With r2SCAN, we obtain for chalcopyrite AgAlS2 (space group I-42d) a net magnetization of 0.00 μ_B/atom.

With r2SCAN, we obtain for WFeP2 (space group P63/mmc, no. 194) a net magnetization of 0.00 μ_B/atom.

Calculations on TlSn2Cl5 (space group I4/mcm, no. 140) with r2SCAN+rVV10 yield a net magnetization of 0.00 μ_B/atom.

Calculations on PbTaF7 (space group P21/m, no. 11) with r2SCAN yield a net magnetization of 0.00 μ_B/atom.

With r2SCAN, we obtain for LaNiGe (space group Pnma, no. 62) a net magnetization of 0.00 μ_B/atom.

With PBE, we obtain for NbPt (space group Cmcm, no. 63) a net magnetization of 0.00 μ_B/atom.

With PBEsol, we obtain for RhSb (space group Pnma) a net magnetization of 0.00 μ_B/atom.

With r2SCAN, we obtain for Zr2Ni2SnSb (space group P-4m2, no. 115) a net magnetization of 0.00 μ_B/atom.